{"compound": "TaSnS2(11-20)", "space_group": "#194", "system": "4.9 Å thick film", "method": "MACE-MPA-0 (machine-learned potential)", "surface energy [J/m2]": 1.05}